| Formula | Space group | System | Method | Remark | ΔE_sub [eV] |
|---|---|---|---|---|---|
| orthorhombic Sc4AsSb3 | Cmmm, orthorhombic | tin atom occupying an antimony lattice site (site 2 of 2), 1 in 12 | SG4 | doubtful: it includes the strain energy of another functional's geometry | 1.03 |